Compound, Theory, Shortest bond from adsorbate Mo to surface Si [Å], Shortest bond from adsorbate Mo to surface Mo [Å], Shortest bond from adsorbate C to surface Mo [Å], Shortest bond from adsorbate N to surface Mo [Å], Shortest bond from adsorbate H to surface Mo [Å], Longest Mo-N bond length within the adsorbate [Å]
Mo((CH3)3CN)2(CH3NCH2)(N(CH3)2) adsorbed on Mo/Si-terminated tetragonal MoSi2(110), rev-vdW-DF2, 2.50, 2.94, 2.28, 1.96, 2.11, 2.28